Calculated properties

Calculations on the gas-phase dissociation WCl5(NHtBu) → WCl5 + NHtBu with B2GP-PLYP-D3(BJ)//ωB97X-D3(BJ) (remark: not checked against measurements) yield a ΔE_diss(0 K) of 2.55 eV.